DFT results

amorphous InGaZnO$_4$, H atom (of a hydroxyl; nearest O at 0.980 and 2.10 Å; its O has Zn at 1.98 Å (which has 4 O), In at 2.20 Å (6 O), In at 2.46 Å (6 O)) at interstitial H (charge +1; as a hydroxyl; nearest metals Zn at 2.4 Å, In at 2.7 Å, In at 2.9 Å, Zn at 2.9 Å and In at 2.9 Å)
functional: HSE06 on r²SCAN geometries
remark: such values missed their lab check, which had only other elements; a learned potential made the glass; includes a lasting rearrangement of the glass
C_Q(²H): 0.254 MHz
electric-field-gradient (EFG) asymmetry η: 0.02